Calculated properties

r2SCAN+rVV10//rev-vdW-DF2 gives H transfer from adsorbed acac to the Mo(110) surface to form adsorbed CH3C(O)CC(CH3)O (acac: acetylacetonate) (remark: the same calculation in rev-vdW-DF2 missed its lab check) a forward barrier E_a,fwd, referenced to the adsorbed reactant of 0.42 eV.

optB88-vdW//rev-vdW-DF2 gives the reaction Ru(acac)2(CO)2* → Ru(CH3C(O)CHC(CH2)O)(acac)(CO)2* + H* on Ru(0001) precovered with 7.5 H per nm² (1.59 nm² cell, acac: acetylacetonate) (remark: the same calculation in rev-vdW-DF2 missed its lab check on clean surfaces' barriers) a forward barrier E_a,fwd, referenced to the adsorbed reactant of 0.22 eV and a change in transition-state energy from the clean surface, with both energies relative to the gas of 0.35 eV.